DFT results

monoclinic Nb5Hf [C2/m], -1.5% uniaxial strain along [100], other dimensions held; WC; average DOS within approximately ±0.2 eV of the Fermi level 1.483 states/eV per atom
trigonal zinc monoselenide (ZnSe) [P3m1], +3% biaxial strain in the (0001) plane; GGA-PBEsol; calculated direct band gap 0.990 eV [experiment: unstrained ZnSe (cubic, F-43m): band gap 2.8 eV]
rhombohedral Ga6Si5 [R-3c]; GGA-PBEsol; bulk modulus K 78 GPa
cubic TiNiZnIn [F-43m]; BEEF-vdW; lowest zone-center optical phonon frequency (negative if imaginary) 123.5 cm⁻¹